Calculated properties

UH12C8O6 [P-1] / r²SCAN+rVV10 / effective mass of holes at an angle of 24° to [11−1]: 0.79 m_0 / hole mass 7° off the a-axis: 3.6 m_0
Zr2At3Cl3 [Amm2] / r²SCAN+rVV10 / hole effective mass along the a axis: 0.092 m_0 / hole effective mass along [010]: 6.6 m_0 / effective mass of holes in the c direction: 7.5 m_0
BaCdZn2F8 [P-1] / DFT-r2SCAN / hole mass 30° off the a-axis: 4.5 m_0 / effective hole mass at 26 degrees from the direction perpendicular to the a–c plane: 10 m_0 / effective mass of holes in the [1−11] direction: 37 m_0
Cs2Te2O5 [Pbca] / DFT-r2SCAN / hole effective mass along [010]: 0.81 m_0 / effective mass of holes in the c direction: 0.86 m_0 / hole effective mass along the a axis: 3.2 m_0
K4Mn3Cl10 [I4/mmm] / r²SCAN+U+rVV10 / effective mass of holes in the a–b plane: 7.3 m_0 / effective mass of holes in the c direction: 3.9 m_0
C6H13Cl2NO [P-1] / r²SCAN+rVV10 / hole effective mass along the a axis: 1.1 m_0 / m* of holes at 7° from the c-axis: 13 m_0
HgCN2 (mercury(II) cyanamide) [P21/c] / r²SCAN+rVV10 / hole effective mass at 30° from the c* axis: 0.61 m_0 / hole effective mass along [010]: 1.9 m_0 / hole mass 30° off the a-axis: 2.4 m_0
Na4Y3MoO8 [R-3m] / r²SCAN+U / effective mass of holes in the a–b plane: 2.3 m_0 / effective mass of holes in the c direction: 4.0 m_0